Calculated properties

TaN (P-62m), ε-phase structure, in tension along [0001], other stresses relaxed by PBEsol -> true tensile stress at 1% strain 5.93 GPa, true tensile stress at 2.5% strain 14.2 GPa, true tensile stress at 5% strain 26.7 GPa, true tensile stress at 7.5% strain 36.6 GPa, true tensile stress at 10% strain 44.7 GPa, true tensile stress at 12.5% strain 51.6 GPa
GaAs, palladium substitutional on gallium, net magnetization 2 μB (q = +1), 3 μB (q = 0) by HISS (remark: the spin is unsure) -> ΔQ (+1/0) 1.81 amu^½ Å, max. atomic displacement, +1/0 0.07 Å
cubic diamond (C), substitutional rhenium dopant, charge state +1, 2 unpaired electrons, free-carrier scattering neglected, defect concentration 1 × 10²⁰ cm⁻³ by r2SCAN + T-matrix and Boltzmann transport (remark: this method missed its lab check on dopants that give free carriers; leaves out scattering by the defect's spin or reorientation) -> mean phonon-defect scattering rate τ⁻¹ at 4 THz from the force-constant perturbation V$_{K}$ alone 0.55 ns⁻¹, mean phonon-defect scattering rate τ⁻¹ at 6 THz from the force-constant perturbation V$_{K}$ alone 3.0 ns⁻¹, mean phonon-defect scattering rate τ⁻¹ at 8 THz from the force-constant perturbation V$_{K}$ alone 11 ns⁻¹, mean phonon-defect scattering rate τ⁻¹ at 12 THz from the force-constant perturbation V$_{K}$ alone 150 ns⁻¹, mean phonon-defect scattering rate τ⁻¹ at 16 THz from the force-constant perturbation V$_{K}$ alone 210 ns⁻¹, mean phonon-defect scattering rate τ⁻¹ at 24 THz from the force-constant perturbation V$_{K}$ alone 120 ns⁻¹
O transfer from adsorbed HCOOH to the surface, leaving adsorbed CHOH, on Rh(111) already bearing 1.9 MeCp ligands per square nanometer, lateral cell area: 1.57 nm² by harmonic transition-state theory on r2SCAN+rVV10//rev-vdW-DF2 (remark: the same calculation in rev-vdW-DF2 missed its lab check on clean surfaces' barriers; the slab's lower magnetic state isn't used) -> log10(k$_{f}$/s⁻¹) at 200 °C 2.4, log10(k$_{f}$/s⁻¹) at 300 °C 4.1, log10(k$_{f}$/s⁻¹) at 400 °C 5.3, log10 of the reverse reaction rate per site in s⁻¹ at unit coverages and 300 °C 5.0, base-10 logarithm of the reaction probability per incident gas molecule at 300 °C, if not blocked by the layer -5.6
In on As's site near the interface of HfO2 on In-terminated InAs(001), 5.0 Å into the InAs from interface 2, the lower cation-terminated (001) face of InAs against HfO2, at a site bonded to 4 In, Fermi level at the VBM of InAs, against tetragonal In and grey As by HISS (remark: one site in one model; includes a wider rearrangement of the stack; a hybrid's energy for a metal is a doubtful reference; not checked against measurements) -> formation energy of the +3 charge state 2.46 eV
reaction AlH2(N(CH3)2)* → AlH(N(CH3)2)* + H* on Al/Cu-terminated η2-CuAl(001) (axes b < c < a) by r2SCAN+rVV10//rev-vdW-DF2 (remark: this method puts whole depositions too far uphill) -> energy change of the surface reaction, each species adsorbed on its own 0.35 eV
amorphous Ga2O3, reaction Ga-O + H2 → Ga-H + H-O of one molecule with one Ga-O bond, at one 1.84 Å bond picked as typical, with the attacked Ga bonded to 5 O, and the leaving O to 3 Ga at angles of 99° and 129° to the bond by r2SCAN+rVV10 (remark: a learned potential made the glass; reducing the cations instead may be far more favourable; the attacked bond doesn't fully break) -> calculated transition-state band gap at Γ 2.48 eV, calculated band gap E$_{g}$ of the simulation cell (Γ point, product) 2.54 eV
clean Mo(110), band of the bend of CH bonded to two C and two Mo (mixed with the C-C stretch of CH bonded to two C and Mo; the highest in wavenumber of 7 such; one mode per cell) at the reacting site before the step C5H5* + H* → CpH (earlier: CpH dissociates at a bond to H), A$_{cell}$ = 1.1 nm² by rev-vdW-DF2 (remark: such values missed their lab check in r2SCAN+rVV10) -> ν̃_harm 1319 1/cm